Computed values

r²SCAN+rVV10 gives the band of the Si-O stretch of OH bonded to Hf and Si (one mode per cell) at the reacting site after the step O-H* + HfCl4 → O-HfCl3* + HCl on amorphous SiO2 with 4.1 OH per nm² (1.5 nm² cell) (remark: one small patch, and a learned potential made the glass; the product may have lower forms) an average length of the stretching bonds of 1.675 Å, a Cartesian force constant of the bonded pair projected onto the bond axis of 18.6 eV/Å² and a share of the assigned vibration in the band of 75 %.